Computed values

La5Sn2Bi2 (100) (space group Cmce, orthorhombic)
functional: DFT-PBEsol
WF: 3.81 eV

C40 NbSi2 (space group P6222), (0001) surface
functional: DFT (r2SCAN)
WF: 4.03 eV
experiment: NbSi2 (P6222): work function 4.2 eV

MgCoNi (space group Imma), (211) surface
functional: DFT (r2SCAN)
WF: 4.06 eV

Sc6O5 (10-1) (space group C2/m, monoclinic)
functional: DFT (r2SCAN)
WF: 2.46 eV

Sc2OsPt (311) (space group Fm-3m, cubic)
functional: r2SCAN+rVV10
WF: 3.57 eV

body-centered cubic Nb (321)
functional: DFT (r2SCAN)
WF: 4.09 eV
experiment: Nb (bcc, Im-3m): work function 4.3 eV (polycrystal, mean of published values)

Nb3Cu (110) (space group P4/nmm, tetragonal)
functional: DFT (r2SCAN)
WF: 4.53 eV

Hg5Pb (010) (space group Pmmn, orthorhombic)
functional: r2SCAN+rVV10
WF: 4.00 eV

Hf3ZnN (space group Cmcm), (011) surface
functional: r2SCAN+rVV10
WF: 3.82 eV

Ca2PdZn2 (001) (space group Immm, orthorhombic)
functional: DFT (r2SCAN)
WF: 2.19 eV

MgCu4In (100) (space group F-43m, cubic)
functional: DFT (r2SCAN)
WF: 3.95 eV

NiCr2Te4 (111) (space group Fd-3m, cubic)
functional: DFT (r2SCAN)
WF: 4.92 eV